{"compound": "Sn3(PO4)F3", "space_group": "R3, #146", "method": "r2SCAN+rVV10", "B0 [GPa]": 23}
{"compound": "LiFeAs (lithium iron arsenide)", "space_group": "P4/nmm, #129", "method": "HSE06 hybrid DFT", "theoretical electronic band gap [eV]": 0.64}